The etch step H2O2(g) → H2O (near the surface, with no covalent bond to it) + O (on its neighbour Si and the site's own Si), with the surface's Si-Si (the named bond) parted (the first reaction of H2O2 near the Si-Si back bond of (*Si)2SiF2; once the site has reacted with 1 HF) on dimer-reconstructed Si(100)-(2×1) surface with each dimer atom capped by one H (cell area 1.18 nm²) was studied in transition-state theory on RPBE//r2SCAN+rVV10 (remark: r2SCAN+rVV10 missed its lab check on barriers; another bond may react more easily), where its log10 of the pseudo-first-order rate constant in s⁻¹ per free site, from the gas at 1 Torr and 25 °C equals -9.0, its log10 of the pseudo-first-order rate constant in s⁻¹ per free site, from the gas at 1 Torr and 250 °C equals -4.3 and its log10 of the pseudo-first-order rate constant in s⁻¹ per free site, from the gas at 1 Torr and 600 °C equals -1.6.